Crystal  Space group  System  Theory  Density of states within about 0.2 eV of the Fermi level [states/eV per atom]
TiPt2Ga  P6_3/mmc  (10-10) slab, slab thickness = 3.6 Å  DFT (PBEsol)  1.147
ZrW4Mo5  P4/mmm  (110) slab, slab thickness = 4.5 Å  hybrid DFT (HSE06)  0.789